* BeCd5Te6 in P3m1, #156, (11-20) plane strained biaxially by -2.4%: DFT-HSE06 calculated energy gap 1.76 eV
* In2Zr2Se3S3 in Pm, #6, (001) plane strained biaxially by +3%: DFT-PBEsol density of states within about 0.2 eV of the Fermi energy 0.616 states/eV per atom, elastic strain energy 6.365 meV/atom, half-trace of the in-plane stress tensor (compression negative) 1.286 GPa
* C8H7ClO2Ru in P-1, #2: rVV10 (remark: doubtful: the cell isn't fully relaxed) average electron effective mass 2.82 m₀
* V2Mo5 in C2/m, #12: DFT-r2SCAN enthalpy of formation -0.12 eV atom⁻¹
* Hf8Ru3Ni in P4/mmm, #123: DFT-r2SCAN density of states within about 0.4 eV of the Fermi energy 0.910 states/eV per atom, modulus of rigidity (Hill average) 70.62 GPa, polycrystalline Young's modulus (Hill) 183.3 GPa, C11 287.5 GPa, C12 81.24 GPa, C13 101.8 GPa
* PbVO3 in Pnma, #62, in the unit cell of CaVO3: DFT-r2SCAN (remark: doubtful) density of states within about 0.4 eV of the Fermi energy 0.355 states/eV per atom
* Sn in C2/m, #12: DFT-PBEsol minimum optical phonon frequency ω_min at the Γ point (imaginary modes negative) 19.92 cm⁻¹
* hexagonal Gd2O2S: DFT-PBEsol magnetization M 2.80 Bohr magnetons per atom